Computed values

PdTi2V3 (R-3m, no. 166)
functional: r2SCAN
density: 6.587 g/cm³
mean distance to the nearest neighbour: 2.613 Å
lattice constant a: 4.902 Å
lattice constant c: 12.90 Å
mean distance from the Pd site to its 6 nearest neighbours: 2.574 Å